DFT results

At the rev-vdW-DF2 level, interstitial C inside the layer in free-standing monolayer 1T-PtSe2 shows a stable charge state at midgap Fermi level of 0.00 e.
According to r2SCAN meta-GGA, the point defect P(N) in beta-Si3N4 (charge 0, on the N site with 3 Si at 1.73 to 1.74 Å, atom: Si with 3 N at 1.72 to 1.74 Å and 1 P at 2.10 Å, 2.1 Å from the defect) has a QTAIM atomic charge of Si in the ground state of 2.91 e and a shift in the QTAIM atomic charge of Si from its value in the defect-free crystal of -0.17 e.